DFT results

Calculations on ordered In0.5Al0.5N (P3m1, No. 156) (-2% biaxial strain parallel to (10-10)) with PET-MAD-S 1.6 (machine-learned potential) yield a mean atomic volume of 12.6 A^3/atom.
With DFT-PBE, we obtain for CoNi4Cu5 (P-6m2) (+3% biaxial strain in the (0001) plane) a N(E) within ~0.2 eV of E_F of 0.939 states/eV per atom, a spin polarization near the Fermi level of -26.40 % and a largest single-site spin moment (m_max) of 1.712 μB.
Calculations on γ-cuprous bromide with DFT-PBEsol yield a ΔE relative to Pa-3 of -34.61 meV atom⁻¹.
With DFT-PBEsol, we obtain for Ba3ZrTi2O9 (Pmm2, No. 25) (P = 3 GPa) a mean atomic volume of 13.2 A^3/atom.
Calculations on Pd3Ni5 (Pm, No. 6) (-2.4% biaxial strain parallel to (001)) with MEAM (force field) yield a mean atomic volume of 12.3 A^3/atom.
Calculations on Ge2Sn9C (P3m1) with GFN1-xTB (tight binding) (remark: without LO-TO splitting) yield an ω_max(Γ) of 544 cm^-1.
Calculations on ordered Ba0.5Ca0.5SnO3 (Imm2, No. 44) with MACE-MPA-0 (machine-learned potential) yield a min. optical phonon freq. at Γ (imag. as negative) of -87.00 cm^-1.
With DFT (r2SCAN), we obtain for YSiGeNbO8 (I-4m2, No. 119) a mean atomic volume of 11.5 A^3/atom.
Calculations on Co2Pt3PdNi2 (Pmm2, No. 25) (-3% biaxial strain parallel to (100)) with DFT (LDA) yield a N(E) within ~0.2 eV of E_F of 1.531 states/eV per atom, a spin polarization near the Fermi level of -64.38 % and a largest single-site spin moment (m_max) of 1.843 μB.
Calculations on silicon dioxide (I-42d, No. 122) (P = 8 GPa) with rigid-ion Morse (force field) (remark: doubtful: it includes the strain energy of another functional's geometry) yield a ΔH relative to Ibam of -467.3 meV atom⁻¹.
With SevenNet-l3i5 (machine-learned potential), we obtain for CoCu (P-6m2, No. 187) a G_VRH of 67.52 GPa, a Young's modulus (Voigt–Reuss–Hill average) of 182.0 GPa, a c11 of 291.4 GPa, a c12 of 172.7 GPa, a c13 of 116.9 GPa and a c33 of 396.0 GPa.
Calculations on HfZrN2 (Pmmn) with PET-MAD-S 1.6 (machine-learned potential) yield a mean atomic volume of 11.8 A^3/atom.
With MACE-MPA-0 (machine-learned potential), we obtain for CoNiGeSi (P2_1/m, No. 11) (under uniaxial strain of +2.25% in the [001] direction, other dimensions fixed) an elastic strain energy of 4.270 meV atom⁻¹ and a stress along the uniaxial loading direction (positive for tension) of 4.796 GPa.
Calculations on TaMoN2 (P-3m1, No. 164) with DFT-PBE yield a N(E) within ~0.2 eV of E_F of 0.389 states/eV per atom and a mean magnitude of the group velocity on the Fermi surface of 6.179 10⁵ m/s.
Calculations on TiMoH (Cm, No. 8) (-0.8% biaxial strain parallel to (100)) with DFT-PBE yield an a of 4.850 Å, a b lattice parameter of 3.121 Å, a lattice constant c of 4.539 Å, a density of 7.040 g/cm^3, an average nearest-neighbor distance of 1.861 Å and a shortest Ti–X distance (X in the first shell) of 1.895 Å.
With DFT-PBEsol, we obtain for YSc6InN8 (C2/m, No. 12) a conduction-band effective mass of 0.25 m0.
With DFT-PBEsol, we obtain for Pd2Ni2SiGe3 (Pm) (-3% biaxial strain in the (001) plane) a N(E) within ~0.2 eV of E_F of 0.348 states/eV per atom, an elastic strain energy of 17.67 meV atom⁻¹ and a mean in-plane stress (negative in compression) of -6.590 GPa.
With DFT-PBE, we obtain for BaSc2TiO6 (R32) (at 5 GPa) a calculated lowest direct band-gap energy E_dir of 2.269 eV.
With SevenNet-0 (machine-learned potential), we obtain for PdNi3Ge2Si2 (Pm, No. 6) a ΔH_f of -0.41 eV per atom.
Calculations on AlBP2 (P-4m2, No. 115) with RPBE+D3 yield a calculated E_gap of 0.75 eV.
Calculations on Mn6IrNi (P4/mmm) with MACE-MPA-0 (machine-learned potential) (remark: without LO-TO splitting) yield an ω_max(Γ) of 235 cm^-1.
With SevenNet-0 (machine-learned potential), we obtain for HfZr2N3 (I4/mmm, No. 139) a G_VRH of 99.36 GPa, a Young's modulus (Voigt–Reuss–Hill average) of 265.2 GPa, a c11 of 392.0 GPa, a c12 of 242.9 GPa, a c13 of 166.6 GPa and a c33 of 465.2 GPa.
Calculations on CdZnSe2 (R3m) (-1% biaxial strain in the (0001) plane) with vdW-DF-cx (remark: without LO-TO splitting) yield an ω_max(Γ) of 227 cm^-1.
With DFT-PBE, we obtain for a sheet of InGaSe3 an a of 3.986 Å, an average nearest-neighbor distance of 2.524 Å, a thickness t measured between outermost atomic centres of 6.537 Å, a shortest Ga–X distance (X in the first shell) of 2.360 Å and a maximum distance from Ga to its first-shell neighbors of 2.545 Å.
Calculations on MgPb4SSe4 (I4mm, No. 107) (+2.4% biaxial strain parallel to (110)) with DFT-PBE yield a direction-averaged hole mass m_h (harmonic mean) of 0.241 m0, an elastic strain energy of 9.405 meV atom⁻¹ and a mean in-plane stress (negative in compression) of 2.024 GPa.
With DFT-PBEsol, we obtain for Hf4AlN3 (P6_3/mmc, No. 194) (+1.5% biaxial strain parallel to (0001), zero out-of-plane strain) a N(E) within ~0.4 eV of E_F of 0.243 states/eV per atom.
With PBE+U, we obtain for Zn4InMnO7 (P6_3/mmc, No. 194) a largest single-site spin moment (m_max) of 3.920 μB.
Calculations on monoclinic zirconium dioxide with DFT (LDA) (remark: doubtful: it includes the strain energy of another functional's geometry) yield a ΔE relative to Pbcn of -101.3 meV atom⁻¹.
Calculations on Sr2HfSnO6 (I4/m, No. 87) with DFT-PBEsol yield a density of 7.078 g/cm^3, an average nearest-neighbor distance of 2.164 Å, an a of 5.695 Å, a lattice constant c of 8.222 Å and an average nearest-neighbor distance at the 6-coordinate Hf site of 2.059 Å.
Calculations on Sn3PO4F3 (R3, No. 146) (-0.8% [1-100] uniaxial strain) with DFT-PBE (remark: doubtful) yield a direction-averaged hole mass m_h (harmonic mean) of 3.779 m0.
Calculations on KSn3P3 (Pnma, No. 62) (-3.6% [010] uniaxial strain) with DFT-PBE yield an a of 10.62 Å, a b lattice parameter of 3.862 Å, a lattice constant c of 19.97 Å, a density of 3.957 g/cm^3, an average nearest-neighbor distance of 2.669 Å and a shortest K–X distance (X in the first shell) of 3.315 Å.
With rVV10, we obtain for SnMo3Te8 (Pm) an average nearest-neighbor distance at the 8-coordinate Sn site of 3.094 Å.